## zinc blende GaN with Mg on 16.7% of the cation sites and Ge on 16.7% of the cation sites, stress-free, one quasi-random Ga32Mg8Ge8N48 cell
r²SCAN+rVV10 results
effective coordination number of N: 3.9
mean bond length of N: 1.943 Å